Calculations on the gas-phase reaction BH2(OMe) → BH3 + HCHO with PBE0-D3(BJ) (remark: not checked against measurements) yield a ΔH_298K for the reaction of 252.4 kJ mol⁻¹ and a reaction entropy change at 298 K, 1 bar of 139 J/(mol K).

With ωB97M-V//PBE0-D3(BJ), we obtain for the gas-phase reaction La(NEt2)3 + H2O → La(NEt2)2(OH) + HNEt2 (remark: not checked against measurements) a ΔH_298K for the reaction of -72.4 kJ mol⁻¹, a Gibbs free energy of reaction at 298 K and 1 bar of -87 kJ mol⁻¹, a Gibbs free energy of reaction at 500 K and 1 bar of -99 kJ mol⁻¹ and a Gibbs free energy of reaction at 700 K and 1 bar of -112 kJ mol⁻¹.

With r2SCAN-D4//ωB97X-D3(BJ), we obtain for the bimolecular oxidative-addition reaction between RhCl(PF3)2(g) and CH3CH2I(g) producing Rh(C2H5)ClI(PF3)2(g) (remark: the same calculation in ωB97M-V missed its lab check on transition metals' reaction enthalpies) a 298 K reaction enthalpy of -113.6 kJ mol⁻¹.

Calculations on the gas-phase reaction MoOF4 + Si(NH2)3 → MoF4 + Si(O)(NH2)3 (second reactant: a molecular model of a K centre, which is a threefold Si with an unpaired electron; surface modeled: silicon nitride) with PBE0-D3(BJ)//ωB97X-D3(BJ) (remark: not checked against measurements; the pair has a much lower bound form, so the molecule may stay on the site instead) yield a 298 K reaction enthalpy of 60.5 kJ mol⁻¹.

Calculations on the gas-phase reaction NH3 + Si(OCH3)(OSiH3)3 → Si(OH)(OSiH3)3 + CH3NH2 (second reactant: a molecular model of a methoxy group; surface modeled: silica) with PBE0-D3(BJ)//ωB97X-D3(BJ) (remark: not checked against measurements) yield a 298 K reaction enthalpy of -10.5 kJ mol⁻¹.

Calculations on the gas-phase reaction CH3NC(CH3)NCO → CH3NCCH2 + NHCO with CCSD(T)//PBE0-D3(BJ) (remark: not checked against measurements) yield a ΔH_298K of reaction of 122.4 kJ mol⁻¹.

Calculations on the gas-phase reaction Al(C2H5)2(CH3O) → AlH(C2H5)2 + HCHO with PBE0-D3(BJ) (remark: not checked against measurements) yield a ΔH_298K of reaction of 230.9 kJ mol⁻¹ and a ΔS at 298 K and 1 bar of 152 J/(mol K).

With rev-vdW-DF2//PBE0-D3(BJ), we obtain for the gas-phase reaction AlH2(EtCp) → AlH + EtCpH (EtCpH: 1-ethylcyclopentadiene) (remark: not checked against measurements) a ΔH_298K of reaction of 192.5 kJ mol⁻¹.

With ωB97M-V//ωB97X-D3(BJ), we obtain for the gas-phase ligand exchange Ni(tmeda)Cl2 + SiH2Cl2 → NiH(tmeda)Cl + SiHCl3 (tmeda: tetramethylethylenediamine) (remark: not checked against measurements; a ground state's spin is unsure) a 298 K reaction enthalpy of 73.6 kJ mol⁻¹, a ΔG_rxn (100 °C, 1 bar) of 71.9 kJ mol⁻¹, a ΔG_rxn (200 °C, 1 bar) of 71.2 kJ mol⁻¹, a ΔG_rxn (300 °C, 1 bar) of 70.4 kJ mol⁻¹ and a ΔG_rxn (400 °C, 1 bar) of 69.6 kJ mol⁻¹.

With r2SCAN-D4//ωB97X-D3(BJ), we obtain for the gas-phase ligand exchange Ir(acac)(cod) + BH3 → IrH(cod) + BH2OC(CH3)(CHC(CH3)(O)) (acac: acetylacetonate, cod: 1,5-cyclooctadiene) (remark: not checked against measurements) a 298 K reaction enthalpy of 18.0 kJ mol⁻¹.

Calculations on the gas-phase reaction Rh(EtCp)(chd) → Rh(chd) + EtCp (chd: 1,3-cyclohexadiene) with RPBE//PBE0-D3(BJ) (remark: not checked against measurements; a structure keeps a stray imaginary mode) yield a ΔH_298K of reaction of 358.4 kJ mol⁻¹.

With CCSD(T)//PBE0-D3(BJ), we obtain for the gas-phase reaction Al(C2H5)I2 → AlHI2 + C2H4 (remark: the same calculation in ωB97M-V missed its lab check) a ΔH_298K of reaction of 127.1 kJ mol⁻¹.

Calculations on the gas-phase silylation reaction B(CH3)3 + Si2H6 → CH3B(CH3)SiH3 + SiH3CH3 with CCSD(T)//ωB97X-D3(BJ) (remark: not checked against measurements) yield a 298 K reaction enthalpy of 29.2 kJ mol⁻¹.

Calculations on the gas-phase reaction MoOCl → MoO + Cl with RPBE//PBE0-D3(BJ) yield a ΔH_298K of reaction of 445.5 kJ mol⁻¹.

Calculations on the gas-phase addition reaction of OsO4 with Si2H6 giving OsO2(SiH3O)2 with CCSD(T)//ωB97X-D3(BJ) (remark: not checked against measurements) yield a 298 K reaction enthalpy of -258.4 kJ mol⁻¹.

Calculations on the gas-phase reaction CH2C(OH)CHCO → CH2C(O)CHCO + H with RPBE//PBE0-D3(BJ) (remark: not checked against measurements) yield a ΔH_298K of reaction of 303.9 kJ mol⁻¹.

Calculations on the gas-phase reaction TiBr4 + HF → TiFBr3 + HBr with CCSD(T)//PBE0-D3(BJ) (remark: not checked against measurements) yield a ΔH_298K for the reaction of -10.0 kJ mol⁻¹.

Calculations on Al(CH3)3 + OH → Al(CH2)(CH3)2 + H2O (abstraction, gas phase) with PW6B95-D3(BJ)//ωB97X-D3(BJ) yield a 298 K reaction enthalpy of -77.4 kJ mol⁻¹.

With PBE0-D3(BJ)//ωB97X-D3(BJ), we obtain for the gas-phase insertion reaction of SiF2 with SiCl4 giving SiCl3SiClF2 a 298 K reaction enthalpy of -148.9 kJ mol⁻¹.

With ωB97M-V//PBE0-D3(BJ), we obtain for the gas-phase reaction Pt(MeCp)Me3 + H2 → Pt(MeCp)HMe2 + CH4 (remark: not checked against measurements) a ΔH_298K for the reaction of -73.3 kJ mol⁻¹, a Gibbs free energy of reaction at 298 K and 1 bar of -80 kJ mol⁻¹, a Gibbs free energy of reaction at 500 K and 1 bar of -84 kJ mol⁻¹ and a Gibbs free energy of reaction at 700 K and 1 bar of -86 kJ mol⁻¹.

Calculations on the gas-phase reaction Si(NHMe)4 → SiH(NHMe)3 + HN=CH2 with r2SCAN-D4//PBE0-D3(BJ) (remark: not checked against measurements) yield a ΔH_298K for the reaction of 184.3 kJ mol⁻¹.

With r2SCAN-D4//ωB97X-D3(BJ), we obtain for the gas-phase protolysis CuCl + HN(CH3)2 → Cu(N(CH3)2) + HCl (remark: the same calculation in ωB97M-V missed its lab check on transition metals' reaction enthalpies) a 298 K reaction enthalpy of 128.5 kJ mol⁻¹.

Calculations on the bimolecular oxidative-addition reaction between Pt(CH3)2(g) and CH3CH2I(g) producing Pt(C2H5)(CH3)2I(g) with ωB97M-V//ωB97X-D3(BJ) (remark: this method missed its lab check on transition metals' reaction enthalpies) yield a 298 K reaction enthalpy of -130.7 kJ mol⁻¹, a ΔG_rxn (100 °C, 1 bar) of -69.1 kJ mol⁻¹, a ΔG_rxn (200 °C, 1 bar) of -51.7 kJ mol⁻¹, a ΔG_rxn (300 °C, 1 bar) of -34.3 kJ mol⁻¹ and a ΔG_rxn (400 °C, 1 bar) of -17.0 kJ mol⁻¹.

With r2SCAN+rVV10//PBE0-D3(BJ), we obtain for the gas-phase reaction cyclo[C(CH2CH3)(SiI3)CHCHCHCH] → cyclo[C(CHCH3)CHCHCHCH] + SiHI3 (remark: not checked against measurements) a ΔH_298K of reaction of 117.1 kJ mol⁻¹.